Computed values

| compound | symmetry | system | method | remark | result |
|---|---|---|---|---|---|
| (001)-oriented orthorhombic HgTlCl3 surface | Pnma | film 13.9 angstroms in thickness | r2SCAN meta-GGA | - | valence band maximum below the vacuum level 6.74 eV |
| orthorhombic InY3S | Cmcm | P atom occupying a S lattice site (P_S), site fraction 1/6 | r2SCAN meta-GGA | - | energy of substitution 1.03 eV |
| Ta8Nb2C5 | P-1 | neutral Ta-on-Nb antisite, 30-atom cell, from the pure elements | HSE06 hybrid DFT | doubtful: it includes the strain energy of another functional's geometry | defect formation enthalpy ΔHf -0.16 eV |
| tetragonal Ni2Ca3O6 | I4/mmm | - | SevenNet-l3i5 (machine-learned potential) | - | V/N 12.4 Å³/atom |
| (11-20)-oriented rhombohedral RuTaPb2O6 surface | R-3 | film 11.3 angstroms in thickness | PBEsol+DMFT | - | maximum dynamically screened moment of a d shell in the paramagnetic state 0.887 μB; largest instantaneous d-shell magnetic moment 1.389 μB |
| HfSe2 | - | ultrathin sheet | r2SCAN meta-GGA | - | a-axis length 3.775 angstrom; z_max − z_min of the atomic positions 3.102 angstrom |
| tetragonal Ga2CuPdCa | I-4m2 | - | PET-MAD-S 1.6 (machine-learned potential) | - | elastic stiffness constant C44 25.29 GPa; Poisson's ratio νH in the Hill approximation 0.385; polycrystalline P-wave velocity 4.117 km/s; S-wave velocity of the polycrystalline material 1.781 km/s; Debye temperature from elastic wave velocities 227.6 K |
| rhombohedral Zn3Cd2Mg2O7 | R3m | neutral Cd vacancy (V_Cd) (site 2 of 2), 42-atom supercell, elemental reference states | DFT-LDA | doubtful: it includes the strain energy of another functional's geometry | defect formation enthalpy ΔHf 5.52 eV |